Calculated properties

Crystal & Symmetry & Theory & Remark & Formation energy referenced to the R-3m phases of Lu₂CCl₂ and Sc₂CCl₂ [meV atom⁻¹] \\
\hline
Lu3ScC2Cl4 & Pm & LAK & doubtful: it includes the strain energy of another functional's geometry & 5.100 \\